{"compound": "hexagonal MgFe3Ru3P4", "space_group": "#187", "method": "DFT (r2SCAN)", "partial DOS of Fe 3d states at E_F per eV and Fe atom": 0.85, "partial DOS of Ru 4d states at E_F per eV and Ru atom": 0.71, "partial DOS of P 3p states at E_F per eV and P atom": 0.16}
{"compound": "rhombohedral Sc2Ni3Rh", "space_group": "#166", "method": "DFT (r2SCAN)", "remark": "metallic, and in good metals electrons carry most of the heat", "bulk/shear modulus ratio": 2.67, "compressional wave velocity [km/s]": 5.83, "transverse acoustic velocity [km/s]": 2.92, "mean acoustic wave velocity [km/s]": 3.27, "Debye temperature [K]": 403, "lower limit of lattice thermal conductivity [W/mK]": 1.1}
{"compound": "Li2PdF6", "space_group": "P42/mnm", "method": "DFT (r2SCAN)", "average atomic basin volume of lithium from Bader analysis [Å3]": 2.9, "average atomic basin volume of palladium from Bader analysis [Å3]": 10.3, "average atomic basin volume of fluorine from Bader analysis [Å3]": 13.3}
{"compound": "ScZr2Fe3", "space_group": "P4/mmm", "method": "DFT (r2SCAN)", "nearest-neighbour bond length d(Zr–Fe) [angstrom]": 2.74, "nearest-neighbour bond length d(Sc–Fe) [angstrom]": 2.81}
{"compound": "monoclinic Tl2Sr2US6", "space_group": "#12", "method": "r2SCAN+rVV10 shifted to the HSE06 gap", "index of refraction along a at a wavelength of 589 nm": 2.50, "b-axis refractive index at 589 nm": 2.68, "index of refraction at 589 nm for light polarized perpendicular to the ab-plane": 2.68}
{"compound": "tetragonal La2Ta2O5Se2", "space_group": "#139", "method": "DFT (r2SCAN)", "intraband plasma frequency [eV]": 2.68, "√⟨v_F²⟩ [×10⁵ m/s]": 4.13, "ρ_0λ product [×10⁻¹⁶ Ω m²]": 31.4, "smallest principal plasma frequency [eV]": 0.76, "highest plasma frequency ω_p in any direction [eV]": 3.24, "resistivity–mean free path product along the best axis [×10⁻¹⁶ Ω m²]": 22.3}
{"compound": "monoclinic Rb3CeBi2Te6", "space_group": "#12", "method": "r2SCAN+rVV10", "electron m* (∥ b) [mₑ]": 17, "effective electron mass in the a direction [mₑ]": 24}
{"compound": "cubic YbTl3", "space_group": "#221", "method": "DFT (r2SCAN)", "partial DOS of Yb 5d states at E_F per eV and Yb atom": 0.57, "partial DOS of Yb 4f states at E_F per eV and Yb atom": 0.67, "partial DOS of Tl 6s states at E_F per eV and Tl atom": 0.071, "partial DOS of Tl 6p states at E_F per eV and Tl atom": 0.36}